We ran a mean-field microkinetic model on RPBE//rev-vdW-DF2 (worse than guessing on published processes) on thermal ALD of TaN on N-terminated ε-TaN(10-11) from Ta(N(CH3)2)5, then NH3 (doses: 10 Pa for 2 s then 100 Pa for 10 s, with 5 s purges) (remark: this model missed its lab check; the model lacks some of a nitride's states, so a lack of growth may be false; the model has no sink for the precursor's carbon, so any that stays limits growth; no growth of TaN; that may be false, as this functional puts deposition too far uphill) and found that its net N growth per cycle (100 °C) is 0.00 atoms/nm², its net Ta growth per cycle (100 °C) is 0.00 atoms/nm², its net N growth per cycle (200 °C) is 0.00 atoms/nm², its net Ta growth per cycle (200 °C) is 0.00 atoms/nm², its net N growth per cycle (300 °C) is 0.00 atoms/nm² and its net Ta growth per cycle (300 °C) is 0.00 atoms/nm².